Within PBEsol ΔSCF on r²SCAN+rVV10 geometries, a surface W atom (bonded to H and 10 W, and to B of the adsorbate; level with the adsorbate-free surface's top heavy atom; one of 2 alike) beside the adsorbed product of the step B2H6 → H* + B2H5* (B2H6 dissociates at its B-H bond) on bare W(110) surface (coverage 0.88 per nm²) (remark: its lab check passed, but had no case like this; the product may have lower forms) is found to have a W 4f7/2 binding energy (referenced to the Fermi level, calibrated to one measured line) of 31.19 eV and a W 4f7/2 binding energy shift relative to the substrate peak of -0.20 eV.